Computed values

With rev-vdW-DF2, we obtain for ZnFeBa2N [P4/mmm] (remark: not the ground state; doubtful) an atomic volume of 23.4 Å^3/atom.

Calculations on NbCrSrBaO6 [F-43m] (AFM, alternating (001) planes) with DD-RSH-CAM yield a magnetization M of 0.00 Bohr magnetons per atom.

Calculations on Sc4IrPt2Zn [R-3m] with PET-OMAD-S (machine-learned potential) (remark: without LO-TO splitting) yield a highest optical phonon frequency at Γ of 261 cm-1.

With PET-OMat-S (machine-learned potential), we obtain for GaFe6Si [R-3m] an atomic volume of 11.4 Å^3/atom.

With PBEsol+DMFT, we obtain for MnGe2 [I4/mcm] a largest long-lived d-shell local moment in the paramagnetic state of 1.168 Bohr magnetons, a maximum instantaneous local moment of a d shell of 2.198 Bohr magnetons and a mass enhancement m*/m of 2.452.

Calculations on BiBa2Cl [R-3m] with r2SCAN yield an atomic volume of 40.9 Å^3/atom.

With HSE06+D3(BJ), we obtain for C10H6Br2CuI4N2 [P-1] (remark: doubtful: it includes the strain energy of another functional's geometry) a heat of formation of -0.04 eV/atom.

With r2SCAN, we obtain for RbAlS2 [P42/m] a harmonic mean of the directional hole effective masses of 1.623 m0, a median optical transition energy of 7.900 eV and a ΔE relative to Immm of 20.62 meV per atom.

With GAM, we obtain for NpH3 [P-3m1] (+1.2% biaxial strain in the (0001) plane) a magnetization M of 0.00 Bohr magnetons per atom.

With HSE06, we obtain for Ta2AlYO8 [P2] a calculated electronic band gap of 5.28 eV.

With r2SCAN, we obtain for Lu2Pt2O7 [Fd-3m] an atomic volume of 11.7 Å^3/atom.

Calculations on L12 PdCu3 [Pm-3m] (-2% uniaxial strain along [111]) with LDA (VWN) yield a DOS near EF (about ±0.2 eV) of 0.366 states/eV per atom and an average band velocity magnitude at EF of 6.920 10⁵ m/s.